Computed values

Compound & Method & Remark & Activation energy E$_a$ (reference: reactants adsorbed separately) [eV] \\
\hline
cyclo[C(CH$_2$)CHCHCHCH]* + O* → cyclo[C(CH)CHCHCHCH]* + OH* on Ru(0001) & r2SCAN+rVV10//rev-vdW-DF2 & the same calculation in rev-vdW-DF2 missed its lab check & 1.82 \\